Formula  Symmetry  System  Functional  Remark  Result
amorphous In-Ga-Zn-O (In:Ga:Zn = 2:1:3)  -  O atom (of a hydroxyl; neighbours Zn at 2.10 Å (which has 4 O), In at 2.24 Å (6 O), In at 2.30 Å (6 O); H at 0.984 Å; 0.98 Å from the defect) at interstitial H (charge +1; as a hydroxyl; nearest metals Zn at 2.4 Å, Zn at 2.4 Å, In at 2.5 Å, In at 2.6 Å and In at 2.7 Å)  r²SCAN with half a core hole  such values missed their lab check; a learned potential made the glass  O K-edge NEXAFS onset shift referenced to the same atom without the defect 2.01 eV; shift in the center of gravity of the O K-edge absorption relative to the same atom without the defect 1.33 eV
interstitial H in amorphous In-Si oxide (In:Si = 5:1)  -  mean over sites  HSE06 (relaxed in HSE06)  a learned potential made the glass; not checked against measurements; the RPA puts such levels lower in energy  depth of the (+1/-1) level below the conduction band edge with only the hydride included in charge state -1 -1.04 eV
Si4O5N2/Si(001) interface  -  O atom (bonded to 2 Si at 1.64 Å with an angle of 166°; 2.2 Å from the defect's centre; 0.4 Å into the amorphous Si4O5N2 from the interface) at an N vacancy (charge 0; spin moment 1 μB; 0.4 Å into the amorphous Si4O5N2 from the interface) in a stack  PBEsol ΔSCF on HSE06 geometries  atoms' shifts narrowly missed their lab check; one small model of the interface  initial-state term of the O 1s XPS chemical shift, measured from the mean peak position within the amorphous Si4O5N2 layer of the model without the defect 0.24 eV; O 1s CLS, screening part (ref. mean line inside defect-free a-Si4O5N2) -0.91 eV
diamond cubic Si  Fd-3m  N on Si's site next to Se on Si's site, charge 0, spin 1/2, about C3v symmetry, nucleus: N with 3 Si at 1.83 Å, part of the defect, 4.56 Å from the atom with the most spin  PBEsol on HSE06 geometries  the cell is far too small for this state; sensitive to the k-mesh  a_iso(¹⁴N) 20.6 MHz; ¹⁴N anisotropic hyperfine constant b (A∥ = a + 2b) 0.58 MHz; C_Q(¹⁴N) -3.01 MHz; Voronoi atomic spin population ρ 0.019 electrons
wurtzite GaN  P63mc  Pb on Ga's site, charge 0, spin 1/2, about C3v symmetry, nucleus: Ga with 4 N at 1.95 to 1.96 Å, 2.92 Å from the atom with the most spin  HSE06  the isotropic part lacks core polarization  principal value of A(⁶⁹Ga) closest to zero -6.20 MHz; ⁶⁹Ga principal hyperfine coupling constant (second largest in magnitude) -7.63 MHz; ⁶⁹Ga principal hyperfine coupling constant (largest in magnitude) -7.63 MHz
rutile magnesium difluoride  -  bismuth incorporated on the magnesium sublattice  HSE06  -  lower limit of the stable charge states -3 e
α-phase Al2O3(1-102), bare  -  recoil ejection of O from the surface, T = 0 K, cell area A = 1.22 nm², E_recoil = 13.66 eV, outward and ⊥ surface, O bound to 4 substrate Al atoms, height −0.92 Å relative to the topmost atom, single trajectory  r²SCAN molecular dynamics  -  restoring force on the oxygen atom at t = 42.47 fs 1.77 eV/Å; restoring force on the oxygen atom at t = 54.51 fs 1.20 eV/Å; restoring force on the oxygen atom at t = 67 fs 0.76 eV/Å; restoring force on the oxygen atom at t = 84.7 fs 0.43 eV/Å; restoring force on the oxygen atom at t = 105.7 fs 0.22 eV/Å
gold (Au)  No. 225  free-standing (111) slab, 1.19 nm thick,, 5-atomic-layer slab, ordered N adsorption on the top side at a coverage of 6.8 × 10¹⁴ atoms/cm², conduction along [1-21] at 300 K  RPBE on rescaled r²SCAN geometries  not checked against measurements  width-normalized ballistic conductance at ΔE_F = -0.2 eV 9.86 G₀/nm; width-normalized ballistic conductance at ΔE_F = -0.1 eV 9.43 G₀/nm; width-normalized ballistic conductance at ΔE_F = +0.1 eV 7.85 G₀/nm; width-normalized ballistic conductance at ΔE_F = +0.2 eV 8.19 G₀/nm
a free-standing (011) film of 8 cation layers cut from polar orthorhombic (Pca21) ZrO2  -  polar axis c, with 1 × (O replaced by N on the positive face and O replaced by F on the negative face) per 38 Å² cell  r²SCAN+rVV10  not checked against measurements  polar displacement at the film center normalized to the bulk value (along the bulk polar direction) 102 %; magnitude of the in-plane cation–anion polar displacement at the film center 0.207 Å
γ-InSe (R3m) with Cl on 3.12% of the Se sites (5.3×10²⁰ cm⁻³)  -  bulk layered crystal, periodic array of neutral dopants, site beside 3 In (in its layer's upper half, along z), at the undoped r2SCAN+rVV10 lattice, no spin-orbit coupling  TASK on r²SCAN+rVV10 geometries  the same calculation in HSE06 missed its lab check  Burstein–Moss shift of the undoped host at the same electron concentration in the rigid-band approximation 0.831 eV; m*_opt (undoped host, rigid bands, same electron concentration) 0.398 m0; unscreened intraband plasma energy ħω_p of the dopant-free host with the Fermi level rigidly shifted to the same electron density 1.36 eV
In-Zn-O in the amorphous phase (In:Zn at. ratio 1:1)  -  O atom (bonded to 2 In and 2 Zn; 3.84 Å from the defect) (the higher in shift of 2 such) at an O vacancy holding two H (charge +2; as one H on metal and a hydroxyl; the missing O was bonded to 3 In; nearest metals In at 1.9 Å, In at 2.3 Å, In at 2.7 Å, Zn at 3.3 Å and Zn at 3.4 Å)  r2SCAN  not checked against measurements; a learned potential made the glass; includes a lasting rearrangement of the glass; without the cell's charged background, about 0.2 eV higher per unit of positive charge; with the core hole its sign may differ  O 1s BE shift (initial state only) vs. mean O BE of the defect-free film 0.24 eV; initial-state oxygen 1s core-electron binding energy minus that of the same atom without the defect 0.04 eV
In-Ga-O in the amorphous phase (In:Ga at. ratio 3:1)  -  O atom (bonded to 3 In and 1 Ga at 1.90 to 2.34 Å), pristine structure from quench run 6  LAK on r²SCAN geometries  such values missed their lab check; a learned potential made the glass  ¹⁷O quadrupolar coupling constant C_Q 1.90 MHz
interstitial H near the interface of SiO2 on relaxed Si0.75Ge0.25(001)  -  site in a-SiO2 at 5.8 Å from interface no. 2, bound to 1 O in the +1 state and to 1 Si in the -1 state  HISS  one site in one model; shallow levels aren't counted; its depth differs with its charge  q(E_F = E_VBM), Si0.75Ge0.25 1 e; thermodynamically stable charge state at E_F = E_CBM in Si0.75Ge0.25 -1 e
aqueous-phase Si–O bond cleavage by H2O in a Si(CH3)F2-OSiH3 cluster model of low-k organosilicate glass  -  3 additional explicit water molecules, pure water, associative mechanism  r²SCAN-D4/SMD//B3LYP-D4  this method missed its lab check; the change with temperature is unreliable  log10 of the Eyring rate constant per bond (s⁻¹) in pure water at 80 °C 2.5; log10 of the Eyring rate constant per bond (s⁻¹) in pure water at 160 °C 2.8
cleavage of the Ge–O bond by HF in water for the Ge(OH)3-OSiH3 cluster model of oxidized SiGe  -  microsolvated with 1 extra H2O, 1 mol·L⁻¹ etchant, associative (via adduct)  ωB97M-V/SMD//B3LYP-D4  this method missed its lab check; the change with temperature is unreliable  ΔG‡ at 80 °C (maximum rise in G from the reactants or any prior minimum) 54.3 kJ/mol; log10(k_Eyring/s⁻¹) per bond at 80 °C with 1 mol/L etchant 4.8
product complex of the gas-phase ligand exchange MoO2(acac)2 + Al(CH3)3 → MoO2(acac)(CH3) + Al(acac)(CH3)2  -  singlet; acac: acetylacetonate  ωB97X-D3(BJ)  -  distance between the Mo and O atoms whose bond is broken in the reaction 4.00 Å; Mayer bond order of the Mo–O bond broken in the reaction 0.00; distance between the Al and C atoms whose bond is broken in the reaction 5.41 Å; Mayer bond order of the Al–C bond broken in the reaction 0.00; Mo-C bond distance (bond that forms during the reaction) 2.13 Å; MBO(Mo–C) for the bond formed during the reaction 1.09
Al0.75Sc0.25N:Si with compensating cation vacancies, layered hexagonal with the layers fixed flat, cation-site fractions 6.25% Si and 2.08% vacant  -  pinned to the wurtzite polymorph's (0001) surface mesh, biaxial in-plane strain of 0%, cation disorder from a single Al32Sc12Si3N48 SQS  PBEsol  the same calculation in HSE06 missed its lab check  calculated energy gap (counting any defect levels) 1.78 eV
OH-terminated α-cristobalite SiO2(101), 4.9 single SiOH/nm²  -  reaction O-SnCl* + Sb(SiMe3)3 → O-Sn(Sb(SiMe3)2)* + SiMe3Cl (ligand swap with a co-reactant; following O-H* + SnCl2 → O-SnCl* + HCl; the grafted Sn is bonded to one O and one OH of the surface), surface supercell of 1.63 nm²  rev-vdW-DF2//r²SCAN+rVV10  not checked against measurements  precursor-state adsorption energy before reaction (negative = bound) -1.05 eV; energy of the separated products relative to the separated reactants -0.26 eV; energy change from separated reactants to products still adsorbed on the surface -0.52 eV; desorption energy of the volatile product 0.27 eV
oxidation of the Ge-Si bond in the SiGe cluster model Ge(OH)3-SiH3 by aqueous peracetic acid  -  3 additional explicit water molecules, 1 M etchant, stepwise oxidation  LC-ωPBE-D3(BJ)/SMD//B3LYP-D4  this method missed its lab check  Gibbs energy of the first transition state relative to the separated reactants (Si-O forms, Ge-Si breaks and 3 H transfers, 25 °C) 70.2 kJ/mol; ΔG of INT relative to isolated reactants at 25 °C (bond broken, vacated site empty) 37.8 kJ/mol; Gibbs energy of the second transition state relative to the separated reactants (Ge-O forms, O-O breaks and H transfer, 25 °C) 77.4 kJ/mol
hexagonal boron nitride  -  defect pair of aluminum incorporated on the boron sublattice and nitrogen on the boron site, at the measured lattice, charge +1, spin 1/2, about C1 symmetry, nucleus: Al with 4 N at 1.74 to 2.04 Å, part of the defect, 2.75 Å from the atom with the most spin  HSE06  -  Voronoi atomic spin population ρ 0.014 electrons; l = 0 projected spin population in the atom's PAW sphere 0.001 electrons; local p-channel spin population (PAW-sphere projection) 0.003 electrons; integrated d spin density inside the atomic PAW sphere 0.003 electrons
clean rutile GeO2(110)  -  ordered monolayer of the carboxylic acid C5H10O2 (R-COOH → RCOO* + H*, R = butyl, H* on a surface anion), molecules packed at 2.8 per nm², 1 to a cell  optB88-vdW on rev-vdW-DF2 geometries  not checked against measurements; sensitive to the slab's thickness  reaction energy per molecule relative to the uncoated surface and gas-phase molecules (negative = favorable) -2.62 eV
gaseous InF3(SMe2)  -  name: (dimethyl sulfide)trifluoroindium  binary-encounter-Bethe (BEB) theory on G0W0 levels//ωB97X-D3(BJ)  not checked against measurements  total ionisation cross section σ_ion for 100 eV electrons 16.5 Å²; total ionisation cross section σ_ion for 200 eV electrons 14.2 Å²; total ionisation cross section σ_ion for 500 eV electrons 8.96 Å²; total ionisation cross section σ_ion for 1000 eV electrons 5.61 Å²
Ga-Zn-O in the amorphous phase (Ga:Zn at. ratio 5:1)  -  O atom (bonded to 3 Ga at 1.86 to 1.95 Å), pristine structure from quench run 7  LAK on r²SCAN geometries  such values missed their lab check; a learned potential made the glass  ¹⁷O quadrupolar coupling constant C_Q 5.97 MHz
reaction Ni(acac)2* → Ni(acac)* + acac* on Al/Ni-terminated NiAl(110) precovered with 7.3 CH3 per nm²  -  1.64 nm² cell, acac: acetylacetonate  RPBE//rev-vdW-DF2  the layer rearranges into a higher form than its reference, and a lower one may exist; getting through the layer probably has a higher barrier; DFT didn't follow the whole path  apparent activation energy relative to the gas-phase reactant 2.52 eV